Simulation summary

| crystal | system | method | remark | result |
|---|---|---|---|---|
| reaction Ru(cyclo[CCHCHCHCH])* → Ru* + cyclo[CCHCHCHCH]* on Ru/Si-terminated CsCl-type RuSi(110) | - | r2SCAN+rVV10//rev-vdW-DF2 | this method puts whole depositions too far uphill | energy of reaction with all species adsorbed separately 1.18 eV |
| gas-phase ion-pair formation e⁻ + Mo(NtBu)2(NH2) → Mo(NtBu)(NH2)⁻ + NtBu⁺ (rearranged) + e⁻ | - | PBE0-D3(BJ)//ωB97X-D3(BJ) | not checked against measurements | 0 K thermochemical limit for the reaction 9.91 eV |
| SiBr2Cl2 adsorbed on the Si-terminated NbSi2(10-12) surface | - | r2SCAN+rVV10//rev-vdW-DF2 | the same calculation in rev-vdW-DF2 missed its lab check | E_ads (negative if bound) -0.48 eV; E_f (vs. HCl(g), SiH4(g), HBr(g), H2(g)) -3.69 eV |
| bare W(110) surface | surface W atom (bonded to 10 W, and to 2 C of the adsorbate; 0.1 Å above the adsorbate-free surface's top heavy atom) beside reacted thiophene (split into C4H4 (on W) and S (on W)), θ = 0.88 nm⁻² | r2SCAN ΔSCF on r2SCAN+rVV10 geometries | its lab check passed, but had no case like this; other products may be lower | BE(W 4f7/2) relative to the Fermi edge with single-line experimental calibration 31.26 eV; W 4f7/2 CLS relative to the substrate component -0.13 eV; initial-state contribution to the W 4f7/2 core-level shift relative to the substrate peak 0.01 eV; final-state (screening) contribution to the W 4f7/2 binding energy shift from the substrate line -0.14 eV |